Computed values

r²SCAN predicts that Mg17CaBa (R3m) has a mean Bader charge on barium atoms of 1.03 e and a mean Bader charge on calcium atoms of 1.34 e. r²SCAN+U gives NiBi2O6 (Pnnm) an incompressibility of 107 GPa. r²SCAN gives AgSiF6 (P-1) an electron DOS mass mde of 15 m₀, a Nc at room temperature of 1.5e+21 cm^-3, an energy offset to the CBM of the other spin channel of 4.85 eV, an effective mass of a hole (m*h) of 6.0 m₀, a DOS effective mass m*_DOS (holes) of 3.5 m₀ and an effective density of states in the valence band at room temperature of 1.7e+20 cm^-3. r²SCAN+U+rVV10 predicts that W2Cs3NCl10 (I4/mmm) has a NN W–N separation of 1.84 angstrom, a NN W–Cl separation of 2.37 angstrom and a NN Cs–Cl separation of 3.43 angstrom.